Computed values

HSE06 ΔSCF gives a Si atom (bonded to 1 O at 1.64 Å and 3 Si at 2.34 to 2.43 Å; bonded to the added O; 0.7 Å into the Si from the interface) at a Si dangling bond (backed by three Si, a model of the Pb1 centre) with added OH (charge 0; 0.5 Å into the amorphous SiO2 from the interface) in a stack of SiO2 film on the Si(001) substrate (remark: atoms' shifts narrowly missed their lab check; one small model of the interface; the frozen core made Si's shifts 12% too large in test molecules) a Si 2p BE shift vs. the same atom without the defect of 0.63 eV.